| Formula | Space group | System | Functional | Result |
|---|---|---|---|---|
| F6IrK | R-3m, no. 166 | (11-20) surface plane, slab thickness = 7.6 Å | PBEsol | largest spin moment on one atom 0.980 μB |
| GeIn2S | I-42d, no. 122 | (110) surface plane, slab thickness = 4.2 Å | sX-LDA | ionization potential 5.3 eV |
| Cu5Pt7 | P4mm, no. 99 | - | EAM (force field) | bulk modulus 202 GPa |
| Co2Fe2Ge | - | (0001) thin film, ~12 Å thick, indexed on the ordered crystal's axes, outermost Fe replaced by Ru | HSE06 | density of states within about 0.2 eV of the Fermi level 0.343 states/eV per atom; spin polarisation near the Fermi level -20.69 %; largest spin moment on one atom 3.042 μB |